Computed values

DFT-r2SCAN predicts that Cu13Ge2 (P-1) has a total magnetic moment per atom of 0.0 μB per atom. r2SCAN+rVV10 gives Li4RhH5 (I4/m) a total magnetic moment per atom of 0.0 μB per atom. DFT-HSE06 gives ordered MgTe0.5S0.5 (P-4m2) a total magnetic moment per atom of 0.0 μB per atom. DFT-r2SCAN predicts that Zr2Si2AsTe (P4mm) has a total magnetic moment per atom of 0.0 μB per atom. DFT-r2SCAN gives Nb3Co2NiSi3 (Pnma) (remark: the magnetic order is undecided) a total magnetic moment per atom of 0.1 μB per atom. DFT-r2SCAN gives ZnV2O4(OH)2 (Pnma) (remark: the magnetic order is undecided) a total magnetic moment per atom of 0.0 μB per atom. DFT-r2SCAN predicts that Ni4Zn5As4 (P-43m) has a total magnetic moment per atom of 0.0 μB per atom. DFT-r2SCAN predicts that CsBaPd6Si2 (P6/mmm) has a total magnetic moment per atom of 0.0 μB per atom.